Computed values

rutile O$_{2}$Sn, gallium at the tin position (GaSn), charge 0, spin 1/2, about C2v symmetry, nucleus: Sn with 6 O at 2.02 to 2.19 Å, 2.19 Å from the atom with the most spin, mean of 2 alike | r2SCAN on HSE06 geometries | site spin magnetisation (Voronoi-cell integration) -0.007 electrons